Computed values

Calculations on As3 Cu1 Zr2 (P4̄m2) with DFT-r2SCAN yield an interband ε2 (3 eV) of 13 and an interband ε2 (5 eV) of 13. Calculations on Mg1 Rh4 Se8 (F4̄3m) with DFT-r2SCAN yield an interband ε2 (0.5 eV) of 32, an interband ε2 (0.75 eV) of 8.6, an interband ε2 (1 eV) of 5.6, an interband ε2 (1.25 eV) of 6.3, an interband ε2 (1.5 eV) of 7.3 and an interband ε2 (2 eV) of 13. With DFT-r2SCAN, we obtain for Ta5 Ti1 (P2₁/m) an interband ε2 (3 eV) of 15 and an interband ε2 (5 eV) of 17. With DFT-r2SCAN, we obtain for Al4 Ca3 Si2 (C2/m) an interband ε2 (3 eV) of 16 and an interband ε2 (5 eV) of 6.1. Calculations on C1 Cr1 Ti1 (P6̄2m) with DFT-r2SCAN yield an interband ε2 (3 eV) of 20 and an interband ε2 (5 eV) of 11. With DFT-r2SCAN, we obtain for LaZn3Ga3 (P21/m) an interband ε2 (3 eV) of 20 and an interband ε2 (5 eV) of 6.1. Calculations on Ag2 Ca1 Sn1 (Pmmn) with DFT-r2SCAN yield an interband ε2 (0.5 eV) of 14, an interband ε2 (0.75 eV) of 22, an interband ε2 (1 eV) of 26, an interband ε2 (1.25 eV) of 31, an interband ε2 (1.5 eV) of 36 and an interband ε2 (2 eV) of 26. With DFT-r2SCAN, we obtain for Au1 Ni2 Pt3 (P4/mmm) an interband ε2 (0.5 eV) of 101, an interband ε2 (0.75 eV) of 58, an interband ε2 (1 eV) of 46, an interband ε2 (1.25 eV) of 33, an interband ε2 (1.5 eV) of 27 and an interband ε2 (2 eV) of 20. Calculations on Ca1 Ga1 Zn1 (C2/m) with DFT-r2SCAN yield an interband ε2 (3 eV) of 11 and an interband ε2 (5 eV) of 4.9. With DFT-r2SCAN, we obtain for Ga1 Ni8 Y3 (R3m) an interband ε2 (0.5 eV) of 71, an interband ε2 (0.75 eV) of 51, an interband ε2 (1 eV) of 44, an interband ε2 (1.25 eV) of 38, an interband ε2 (1.5 eV) of 30 and an interband ε2 (2 eV) of 22. Calculations on Pd8AlSn2 (Immm) with DFT-r2SCAN yield an interband ε2 (0.5 eV) of 41, an interband ε2 (0.75 eV) of 37, an interband ε2 (1 eV) of 38, an interband ε2 (1.25 eV) of 33, an interband ε2 (1.5 eV) of 25 and an interband ε2 (2 eV) of 18. Calculations on Cu2 Ga3 Sc1 (Immm) with DFT-r2SCAN yield an interband ε2 (0.5 eV) of 64, an interband ε2 (0.75 eV) of 45, an interband ε2 (1 eV) of 38, an interband ε2 (1.25 eV) of 40, an interband ε2 (1.5 eV) of 39 and an interband ε2 (2 eV) of 28. With DFT-r2SCAN, we obtain for Ag1 Ba1 Ga2 Ge1 (Imm2) an interband ε2 (3 eV) of 16 and an interband ε2 (5 eV) of 6.4. Calculations on Al1 Cr2 W1 (Fm3̄m) with DFT-r2SCAN yield an interband ε2 (0.5 eV) of 27, an interband ε2 (0.75 eV) of 25, an interband ε2 (1 eV) of 26, an interband ε2 (1.25 eV) of 21, an interband ε2 (1.5 eV) of 20 and an interband ε2 (2 eV) of 18. Calculations on Ga3 Ni2 Sr2 (C2/m) with DFT-r2SCAN yield an interband ε2 (3 eV) of 9.7 and an interband ε2 (5 eV) of 6.2. Calculations on Y2InTe4 (Fd-3m) with r2SCAN+rVV10 yield an interband ε2 (3 eV) of 11 and an interband ε2 (5 eV) of 9.1. Calculations on SrCaPt2Zn2 (P-3m1) with DFT-r2SCAN yield an interband ε2 (0.5 eV) of 30, an interband ε2 (0.75 eV) of 34, an interband ε2 (1 eV) of 15, an interband ε2 (1.25 eV) of 9.0, an interband ε2 (1.5 eV) of 12 and an interband ε2 (2 eV) of 16. Calculations on Sr4MnFe3O12 (Im-3m) with r2SCAN+U yield an interband ε2 (0.5 eV) of 20, an interband ε2 (0.75 eV) of 10, an interband ε2 (1 eV) of 5.1, an interband ε2 (1.25 eV) of 4.2, an interband ε2 (1.5 eV) of 4.5 and an interband ε2 (2 eV) of 4.0. With DFT-r2SCAN, we obtain for MgNb5Ru6 (Immm) an interband ε2 (3 eV) of 28 and an interband ε2 (5 eV) of 14. Calculations on AuIn2Ga (R3m) with DFT-r2SCAN yield an interband ε2 (0.5 eV) of 64, an interband ε2 (0.75 eV) of 75, an interband ε2 (1 eV) of 53, an interband ε2 (1.25 eV) of 51, an interband ε2 (1.5 eV) of 33 and an interband ε2 (2 eV) of 17. Calculations on Bi1 Rh2 Sb1 (P6̄m2) with DFT-r2SCAN yield an interband ε2 (0.5 eV) of 22, an interband ε2 (0.75 eV) of 26, an interband ε2 (1 eV) of 33, an interband ε2 (1.25 eV) of 25, an interband ε2 (1.5 eV) of 21 and an interband ε2 (2 eV) of 11. Calculations on Chevrel-phase SrMo₆S₈ with DFT-r2SCAN yield an interband ε2 (3 eV) of 13 and an interband ε2 (5 eV) of 11. With DFT-r2SCAN, we obtain for Hf3 Ni7 P4 (C2/m) an interband ε2 (3 eV) of 14 and an interband ε2 (5 eV) of 9.0. Calculations on Ca4 Ga2 In5 (P2/m) with DFT-r2SCAN yield an interband ε2 (0.5 eV) of 77, an interband ε2 (0.75 eV) of 53, an interband ε2 (1 eV) of 38, an interband ε2 (1.25 eV) of 28, an interband ε2 (1.5 eV) of 21 and an interband ε2 (2 eV) of 15. Calculations on Pd2 Rh1 Zr1 (P4/mmm) with DFT-r2SCAN yield an interband ε2 (3 eV) of 26 and an interband ε2 (5 eV) of 9.5. With DFT-r2SCAN, we obtain for Si3 Ti4 V1 (I4/mcm) an interband ε2 (3 eV) of 16 and an interband ε2 (5 eV) of 8.5. With r2SCAN+rVV10, we obtain for Bi1 In1 Sn2 (P4/mmm) an interband ε2 (3 eV) of 13 and an interband ε2 (5 eV) of 1.7. With DFT-r2SCAN, we obtain for Ag1 Mg2 Y3 (P4/mmm) an interband ε2 (0.5 eV) of 50, an interband ε2 (0.75 eV) of 31, an interband ε2 (1 eV) of 22, an interband ε2 (1.25 eV) of 19, an interband ε2 (1.5 eV) of 18 and an interband ε2 (2 eV) of 14. Calculations on Ni2 Ti5 Zn1 Zr2 (P4/mbm) with DFT-r2SCAN yield an interband ε2 (3 eV) of 14 and an interband ε2 (5 eV) of 7.1. Calculations on Ga2 Ir1 Pt1 Sr1 (P4/nmm) with DFT-r2SCAN yield an interband ε2 (0.5 eV) of 67, an interband ε2 (0.75 eV) of 52, an interband ε2 (1 eV) of 41, an interband ε2 (1.25 eV) of 27, an interband ε2 (1.5 eV) of 23 and an interband ε2 (2 eV) of 15. With DFT-r2SCAN, we obtain for B4 Co1 Hf1 (Pbam) an interband ε2 (3 eV) of 12 and an interband ε2 (5 eV) of 11. Calculations on TaNbS (P4/nmm) with DFT-r2SCAN yield an interband ε2 (0.5 eV) of 85, an interband ε2 (0.75 eV) of 56, an interband ε2 (1 eV) of 46, an interband ε2 (1.25 eV) of 36, an interband ε2 (1.5 eV) of 26 and an interband ε2 (2 eV) of 17.